Computed values

According to rev-vdW-DF2, O diffusion along the coincidence interface of Mo(110) with two sheets of graphene (16:22 coincidence cell, 6.2° rotation, graphene strained -0.1% and -2.6%) (remark: the same calculation in r2SCAN missed its lab check; an idealized interface) has an energy of O in the substitutional position above its ground-state configuration there of 0.75 eV and an E(O_i) − E(most stable O state there) of 0.00 eV.
At the RPBE level, diffusion of O in bulk bcc Ta (remark: the same calculation in r2SCAN missed its lab check) shows an energy of O in the substitutional position above its ground-state configuration there of 1.92 eV and an E(O_i) − E(most stable O state there) of 0.00 eV.
At the RPBE level, O migration along the Σ9 (114)[11̄0] symmetrical tilt grain boundary in fcc Cu (remark: the same calculation in r2SCAN missed its lab check) shows an energy of O in the substitutional position above its ground-state configuration there of 0.45 eV and an E(O_i) − E(most stable O state there) of 0.00 eV.
According to r²SCAN, migration of O atoms along the symmetric Σ7 [1̄11] tilt grain boundary on the (321) plane in fcc Ir (remark: this method missed its lab check) has an energy of O in the substitutional position above its ground-state configuration there of 0.00 eV and an E(O_i) − E(most stable O state there) of 0.20 eV.
According to PBEsol, O diffusion along the Σ19 (116)[1-10] symmetric tilt grain boundary in bcc W (remark: the same calculation in r2SCAN missed its lab check) has an energy of O in the substitutional position above its ground-state configuration there of 0.95 eV and an E(O_i) − E(most stable O state there) of 0.00 eV.